Task: estimate the RPBE//r2SCAN+rVV10 result for the etch step (*O)3SiH + HF(g) + NH3(g) → (*O)2SiHF + *OH + NH3(g) (HF breaking the Si-O back bond, with NH3 as the proton's relay) on α-cristobalite SiO2(101) with 4.9 Si-H per nm² (1.63 nm² slab model) (remark: not checked against measurements).
Answer: co-adsorption energy of both molecules before reaction (negative if bound) -0.35 eV, reaction energy (from the separated reactants to the separated products) 0.52 eV, reaction energy (from the separated reactants to the separated products, at the best site found) -0.06 eV and reaction energy (from the separated reactants to the adsorbed products, before desorption) 0.28 eV

Q: What does HSE06-D3(BJ)//r2SCAN+rVV10 give for the etch step (*Si)SiF3 + HF(g) + H2O(g) → *SiH + H2O(g) + SiF4(g) (HF breaking the last Si-Si back bond, with H2O as the proton's relay; once the site has reacted with 2 HF) on Si(111), with one H on each top Si atom (1.15 nm² cell) (remark: not checked against measurements)?
A: The co-adsorption energy of both molecules before reaction (negative if bound) is -0.75 eV, the reaction energy (from the separated reactants to the separated products, at the best site found) is -1.55 eV and the reaction energy (from the separated reactants to the adsorbed products, before desorption) is -1.30 eV.